DFT results

compound & space group & case & functional & remark & result & experiment \\
\hline
Cd2Zn3S2Se3 & Imm2 & Sb substituting for Zn (next to 2 S and 2 Se), 1 in 9 & DFT-PBEsol & doubtful: the moment doesn't fit the electron count, so bands are partly filled on this k-mesh & total spin magnetic moment of the cell 0.668 Bohr magnetons; maximum site-projected spin moment 0.183 Bohr magnetons & - \\
chalcopyrite InAgTe$_2$ & - & Zn atom occupying an In lattice site (ZnIn), site fraction 1/8 & DFT-HSE06 & - & theoretical widest gap in the density of states around E$_F$ 0.997 eV; theoretical energy gap between occupied and unoccupied states 0.000 eV & undoped InAgTe2 (chalcopyrite, I-42d): band gap 0.96 eV \\
Mn$_2$As(110) surface & F-43m, cubic & d$_{slab}$ = 3.9 Å & HISS & - & magnetic moment per atom 2.9 μB/atom & - \\
Hf2VPt & P4/mmm & - & vdW-DF2 & - & theoretical band-gap energy 0.0 eV & - \\
Hf2Nb2VC5 & R-3m & neutral Hf vacancy, 40-atom cell & DFT-PBEsol & - & D(E) averaged from about 0.4 eV below to about 0.4 eV above E$_F$ 0.341 states/eV per atom & - \\
AlAgS$_2$(100) surface & Pna2$_1$, orthorhombic & d$_{slab}$ = 9.9 Å & DFT-r2SCAN & - & CBM depth below vacuum 3.9 eV & - \\
Al$_3$LaSi & I4mm, tetragonal & In atom occupying an Al lattice site (InAl) (5-fold site), site fraction 1/15 & DFT-r2SCAN & - & energy of substitution 0.3 eV & - \\
Pb$_3$Se$_2$Te & P2/m, monoclinic & neutral Se-site vacancy (VSe) (site 3 of 3), pure-element reservoirs, 24-atom supercell & DFT-HSE06 & doubtful: it includes the strain energy of another functional's geometry & E$_f$ 2.4 eV & - \\
chalcopyrite SnCdSb$_2$ & - & - & DFT-r2SCAN & - & ΔE$_f$ -0.1 eV/atom & - \\
Cs2Zn2STe2 & C2/m & (110) surface, 4.1 Å film & DFT-HSE06 & - & VBM depth below vacuum 4.7 eV & - \\
Pd2NiZn & Fm-3m & Au substituting for Pd, 1 in 16 & DFT-PBEsol & - & D(E) averaged from about 0.4 eV below to about 0.4 eV above E$_F$ 1.254 states/eV per atom; spin polarisation in the vicinity of the Fermi level -37.11 %; total spin magnetic moment of the cell 3.542 Bohr magnetons; maximum site-projected spin moment 0.408 Bohr magnetons & - \\
Sn$_2$In$_6$AgAu$_7$ & Pmm2, orthorhombic & - & DFT-HSE06 & - & D(E) averaged from about 0.4 eV below to about 0.4 eV above E$_F$ 0.287 states/eV per atom & - \\